{"formula": "kalsilite AlKSiO₄", "sg": "P31c, No. 159", "xc": "DFT-r2SCAN", "O 2p orbital occupancy per atom": 5.2, "occupied O 2p band centre relative to the VBM [eV]": -2.36}
{"formula": "InPo", "sg": "R3m, No. 160", "xc": "r2SCAN+rVV10", "In 5s orbital occupancy per atom": 1.2, "EF-referenced center of mass of the occupied In 5s partial DOS [eV]": -5.96, "In 5p orbital occupancy per atom": 1.8, "EF-referenced center of mass of the occupied In 5p partial DOS [eV]": -3.66, "Po 6p orbital occupancy per atom": 4.2, "EF-referenced center of mass of the occupied Po 6p partial DOS [eV]": -2.76}
{"formula": "W₂BiTlO₈", "sg": "C2/c, No. 15", "xc": "DFT-r2SCAN", "Bi 6p orbital occupancy per atom": 1.1, "occupied Bi 6p band centre relative to the VBM [eV]": -4.33, "W 5d orbital occupancy per atom": 3.1, "occupied W 5d band centre relative to the VBM [eV]": -4.45, "O 2p orbital occupancy per atom": 4.8, "occupied O 2p band centre relative to the VBM [eV]": -2.81}
{"formula": "InPt₃Ca₂Si₄", "sg": "P4̄m2, No. 115", "xc": "DFT-r2SCAN", "Pt 5d orbital occupancy per atom": 9.0, "EF-referenced center of mass of the occupied Pt 5d partial DOS [eV]": -4.25, "In 5s orbital occupancy per atom": 1.0, "EF-referenced center of mass of the occupied In 5s partial DOS [eV]": -7.12, "In 5p orbital occupancy per atom": 2.3, "EF-referenced center of mass of the occupied In 5p partial DOS [eV]": -4.54}
{"formula": "Ag₃TeSe", "sg": "R3̄m, No. 166", "xc": "r2SCAN+rVV10", "Se 4p orbital occupancy per atom": 4.7, "EF-referenced center of mass of the occupied Se 4p partial DOS [eV]": -3.53}
{"formula": "Sn₂Pd₉Ca", "sg": "P4/mmm, No. 123", "xc": "DFT-r2SCAN", "Pd 4d orbital occupancy per atom": 9.4, "EF-referenced center of mass of the occupied Pd 4d partial DOS [eV]": -2.50, "Sn 5s orbital occupancy per atom": 1.4, "EF-referenced center of mass of the occupied Sn 5s partial DOS [eV]": -7.40, "Sn 5p orbital occupancy per atom": 2.3, "EF-referenced center of mass of the occupied Sn 5p partial DOS [eV]": -4.25}
{"formula": "K2CrOF5", "sg": "Cmcm", "xc": "r2SCAN+U", "K 3p orbital occupancy per atom": 6.0, "occupied K 3p band centre relative to the VBM [eV]": -10.41, "Cr 3d orbital occupancy per atom": 3.7, "occupied Cr 3d band centre relative to the VBM [eV]": -3.73, "O 2p orbital occupancy per atom": 4.4, "occupied O 2p band centre relative to the VBM [eV]": -2.85}
{"formula": "Al₅CuNiLa", "sg": "Imm2, No. 44", "xc": "DFT-r2SCAN", "Cu 3d orbital occupancy per atom": 9.7, "EF-referenced center of mass of the occupied Cu 3d partial DOS [eV]": -4.26, "Al 3p orbital occupancy per atom": 2.2, "EF-referenced center of mass of the occupied Al 3p partial DOS [eV]": -3.59}
{"formula": "C₁₀H₁₂MnN₆O₂Se₂", "sg": "P2₁/c, No. 14", "xc": "r2SCAN+rVV10", "N 2p orbital occupancy per atom": 3.4, "occupied N 2p band centre relative to the VBM [eV]": -4.98, "H 1s orbital occupancy per atom": 0.5, "occupied H 1s band centre relative to the VBM [eV]": -7.50, "Se 4p orbital occupancy per atom": 4.3, "occupied Se 4p band centre relative to the VBM [eV]": -2.13}
{"formula": "PrAsTe", "sg": "Pnma, No. 62", "xc": "r2SCAN+rVV10", "Pr 5d orbital occupancy per atom": 2.1, "As 4s orbital occupancy per atom": 1.7, "occupied As 4s band centre relative to the VBM [eV]": -10.55, "As 4p orbital occupancy per atom": 3.4, "occupied As 4p band centre relative to the VBM [eV]": -2.78, "Te 5s orbital occupancy per atom": 1.7}
{"formula": "RhIn₃Li₄O₈", "sg": "R3̄m, No. 166", "xc": "DFT-r2SCAN", "O 2p orbital occupancy per atom": 5.0, "occupied O 2p band centre relative to the VBM [eV]": -3.11}
{"formula": "SrCu4Bi", "sg": "F-43m", "xc": "DFT-r2SCAN", "Cu 3d orbital occupancy per atom": 9.8, "EF-referenced center of mass of the occupied Cu 3d partial DOS [eV]": -3.07, "Bi 6s orbital occupancy per atom": 1.9, "EF-referenced center of mass of the occupied Bi 6s partial DOS [eV]": -11.31, "Bi 6p orbital occupancy per atom": 4.0, "EF-referenced center of mass of the occupied Bi 6p partial DOS [eV]": -3.34}
{"formula": "Re₂La₃O₁₀", "sg": "C2/m, No. 12", "xc": "DFT-r2SCAN", "La 5d orbital occupancy per atom": 1.1, "occupied La 5d band centre relative to the VBM [eV]": -4.49, "La 4f orbital occupancy per atom": 0.2, "occupied La 4f band centre relative to the VBM [eV]": -3.39, "Re 5d orbital occupancy per atom": 4.2, "occupied Re 5d band centre relative to the VBM [eV]": -5.70}
{"formula": "PtNb₂Te₆", "sg": "C2/m, No. 12", "xc": "r2SCAN+rVV10", "Te 5p orbital occupancy per atom": 4.1, "EF-referenced center of mass of the occupied Te 5p partial DOS [eV]": -3.11}
{"formula": "SnPt₂Sr₂", "sg": "C2/c, No. 15", "xc": "DFT-r2SCAN", "Pt 5d orbital occupancy per atom": 9.3, "EF-referenced center of mass of the occupied Pt 5d partial DOS [eV]": -3.22, "Sn 5s orbital occupancy per atom": 1.6, "EF-referenced center of mass of the occupied Sn 5s partial DOS [eV]": -7.65, "Sn 5p orbital occupancy per atom": 3.3, "EF-referenced center of mass of the occupied Sn 5p partial DOS [eV]": -2.88}
{"formula": "AlCo₂", "sg": "Cmmm, No. 65", "xc": "DFT-r2SCAN", "Co 3d orbital occupancy per atom": 7.8, "EF-referenced center of mass of the occupied Co 3d partial DOS [eV]": -2.57, "Al 3p orbital occupancy per atom": 2.5, "EF-referenced center of mass of the occupied Al 3p partial DOS [eV]": -4.27}